Computed values

According to DD-PBE0 on HSE06 geometries, an interstitial Rh atom in m-HfO2 (charge 0, spin 1/2, about C1 symmetry, nucleus: O with 3 Hf at 2.10 to 2.14 Å and 1 Rh at 2.22 Å, 2.22 Å from the atom with the most spin) (remark: this charge is never the stable one) has a ¹⁷O A_iso of -50.3 MHz, an A_dip(¹⁷O) (A∥ = A_iso + 2A_dip) of -9.51 MHz and a N↑ − N↓ in the atom's Voronoi cell of 0.058 electrons. According to HSE06, N on O's site next to Y on Hf's site in HfSiO4 (space group I41/amd) (charge 0, spin 1, about Cs symmetry, nucleus: O with 1 Si at 1.58 Å, 1 Hf at 2.13 Å and 1 Y at 2.38 Å, 2.61 Å from the atom with the most spin) has a ¹⁷O A_iso of -2.90 MHz, an A_dip(¹⁷O) (A∥ = A_iso + 2A_dip) of -2.71 MHz, a ¹⁷O quadrupole coupling constant of -3.14 MHz, an asymmetry of the EFG tensor of 0.54, a N↑ − N↓ in the atom's Voronoi cell of 0.041 electrons and an integrated s spin density inside the atomic PAW sphere of 0.001 electrons. At the DD-PBE0 on HSE06 geometries level, a complex of an interstitial H atom and a Ta substitutional on Hf in HfZrO4 (space group Pc) (polar orthorhombic phase, Hf and Zr in alternate (001) planes, charge +1, spin 1/2, about C1 symmetry, nucleus: O with 1 Hf at 2.12 Å, 2 Zr at 2.15 to 2.23 Å and 1 Ta at 2.22 Å, 2.22 Å from the atom with the most spin) (remark: this charge is never the stable one) shows a ¹⁷O A_iso of 0.19 MHz, an A_dip(¹⁷O) (A∥ = A_iso + 2A_dip) of -3.65 MHz, a ¹⁷O quadrupole coupling constant of 0.76 MHz and a N↑ − N↓ in the atom's Voronoi cell of 0.036 electrons. According to r²SCAN on HSE06 geometries, a Co substitutional on Zr in monoclinic ZrO2 (charge -1, spin 2, about C1 symmetry, nucleus: O with 1 Co at 1.89 Å and 2 Zr at 2.06 to 2.16 Å, 1.89 Å from the atom with the most spin) (remark: in a test radical the isotropic part was over 25% off the all-electron value) has a ¹⁷O A_iso of -21.6 MHz and an A_dip(¹⁷O) (A∥ = A_iso + 2A_dip) of -3.99 MHz. According to HSE06, an interstitial H atom in zircon-type ZrSiO4 (charge 0, spin 1/2, about C1 symmetry, nucleus: O with 1 Si at 1.61 Å and 2 Zr at 2.21 to 2.22 Å, 2.22 Å from the atom with the most spin) (remark: this charge is never the stable one) has a ¹⁷O A_iso of 5.78 MHz, an A_dip(¹⁷O) (A∥ = A_iso + 2A_dip) of -1.77 MHz, a N↑ − N↓ in the atom's Voronoi cell of 0.035 electrons, an integrated s spin density inside the atomic PAW sphere of -0.001 electrons and a p-projected spin magnetization within the atom's PAW sphere of 0.002 electrons. According to DD-PBE0 on HSE06 geometries, Co on Ti's site in anatase TiO2 (space group I41/amd) (charge +1, spin 1, about Cs symmetry, nucleus: O with 1 Co at 1.80 Å and 2 Ti at 2.20 to 2.40 Å, 1.8 Å from the atom with the most spin) (remark: a lower, rearranged state exists) has a ¹⁷O A_iso of -25.8 MHz, an A_dip(¹⁷O) (A∥ = A_iso + 2A_dip) of -57.6 MHz, a ¹⁷O quadrupole coupling constant of -10.4 MHz and a N↑ − N↓ in the atom's Voronoi cell of 0.864 electrons. At the DD-PBE0 on HSE06 geometries level, a complex of a Zr substitutional on Si and a Ga substitutional on Si in low quartz (SiO2) (charge 0, spin 1/2, about C1 symmetry, nucleus: O with 1 Si at 1.61 Å and 1 Ga at 1.80 Å, 2.46 Å from the atom with the most spin) (remark: HSE06, which gave the structure, may spread the hole too far) shows a ¹⁷O A_iso of -28.3 MHz, an A_dip(¹⁷O) (A∥ = A_iso + 2A_dip) of -17.0 MHz, a ¹⁷O quadrupole coupling constant of -4.21 MHz and a N↑ − N↓ in the atom's Voronoi cell of 0.090 electrons. According to r²SCAN on HSE06 geometries, a Mn substitutional on Sn in rutile SnO2 (space group P42/mnm) (charge +1, spin 2, about C2v symmetry, nucleus: O with 1 Mn at 1.92 Å and 2 Sn at 2.09 to 2.11 Å, 1.92 Å from the atom with the most spin, mean of 4 alike) (remark: in a test radical the isotropic part was over 25% off the all-electron value) has a ¹⁷O A_iso of -2.96 MHz and an A_dip(¹⁷O) (A∥ = A_iso + 2A_dip) of -4.47 MHz.